Calculated properties

a-Ga-Zn-O (cation ratio Ga:Zn = 5:1), Ga atom (bonded to 4 O; 2.50 Å from the defect) at an O vacancy (charge +2; the missing O was bonded to 2 Ga and 1 Zn; nearest metals Ga at 1.8 Å, Zn at 2.4 Å, Ga at 2.5 Å, Ga at 3.2 Å and Ga at 3.5 Å)
functional: HSE06 on r2SCAN geometries
remark: such values missed their lab check; a learned potential made the glass
⁷¹Ga quadrupole coupling constant (C_Q): -23.1 MHz

initially bare α-MoO3(010), after replacing 1.5 O per nm² by S, reaction O(surface) + H2S(g) → S(surface) + H2O(g), 1.29 nm² surface cell
functional: rev-vdW-DF2//r2SCAN+rVV10
remark: not checked against measurements; the slab may be too thin
mean energy change of the reaction on going from zero to this coverage: -0.15 eV
incremental reaction energy, averaged from 0.8 per nm² up to this coverage: -0.17 eV

ferroelectric orthorhombic (Pca2_1) Hf0.5Zr0.5O2(111) sandwiched between short-circuited Ir(111) electrodes, 6 cation planes thick, ordered alloy, fcc Ir strained to fit the film, abrupt single-domain model, polarization counted from cubic fluorite, with 1/2 O removed and 1/2 F added for each outermost cation at its top interface
functional: TASK on r2SCAN+rVV10 geometries
remark: not checked against measurements
ferroelectric modulation of the two-interface mean electron barrier (P↑ minus P↓): 0.04 eV

oxidation of the Ge–Si bond in the SiGe cluster model Ge(SiH3)(OH)2-SiH3 by HO2⁻ in water, extra explicit H2O: 2, etchant: 1 mol/L, reaction type: multistep oxidation
functional: PBE0-D3(BJ)/SMD//B3LYP-D4
remark: this method missed its lab check; the change with temperature is unreliable; ωB97M-V's barriers for Ge and SiGe are far above those from measured etch rates
log10 of the per-bond transition state theory rate in s⁻¹ at 80 °C in 1 M etchant: 6.3

2H-MoTe2 (P63/mmc) with I on 2.08% of the Te sites (5.4×10²⁰ cm⁻³), bulk layered crystal, periodic array of neutral dopants, at the undoped r2SCAN+rVV10 lattice, no spin-orbit coupling
functional: LAK on r2SCAN+rVV10 geometries
remark: the same calculation in HSE06 missed its lab check
calculated bandgap shift of the undoped host with the same number of added electrons and a uniform compensating background: 0.001 eV

CH3CH2I* → C2H5* + I* on acac-precovered Ru(0001) (2.5 acac/nm²), 1.59 nm² cell, acac: acetylacetonate
functional: rev-vdW-DF2
remark: not checked against measurements
ΔE_rxn (species adsorbed separately): -0.76 eV

o-HfO2 (space group Pca2_1, #29), F–Sr complex (F(O)–Sr(Hf)), charge 0, spin 1/2, on the O site with 3 Hf at a mean 2.10 Å, about C1 symmetry, nucleus: F with 2 Hf at 2.09 to 2.18 Å and 1 Sr at 2.44 Å, part of the defect, 3.4 Å from the atom with the most spin
functional: DFT-HSE06
remark: this charge is never the stable one; the electron may be partly the host's own; in a test radical the isotropic part was over 25% off the all-electron value
smallest-magnitude principal value of the ¹⁹F hyperfine tensor: -1.38 MHz
intermediate-magnitude principal value of the ¹⁹F hyperfine tensor: -1.83 MHz
largest-magnitude principal value of the ¹⁹F hyperfine tensor: 2.25 MHz
core-electron contribution A1c to the ¹⁹F Fermi contact term: 0.06 MHz

V_Ge near the SiO2/Si0.75Ge0.25(110) interface with Si0.75Ge0.25 coherently strained to Si, Si0.75Ge0.25 side of interface 1, d = 6.8 Å, NN = 1 Ge + 3 Si
functional: TASK
remark: one site in one model; one charge is only metastable; the defect moves or rebonds away from this site; the same calculation in HSE06 missed its lab check
thermodynamic charge-state transition energy (-2/-3) from the valence band top of Si0.75Ge0.25: 1.34 eV